Calculated properties

Compound & Space group & Functional & Calculated band gap [eV] \\
\hline
AgHF2 & P-6m2 & DFT-HSE06 & 3.52 \\
LiIn2AsTeSe & Imm2 & DFT-HSE06 & 1.13 \\
Tl2AgAlF6 & Fm-3m & DFT-HSE06 & 5.02 \\
Cs2Pd3Te4 & Fmmm & DD-RSH-CAM with spin-orbit coupling & 1.39 \\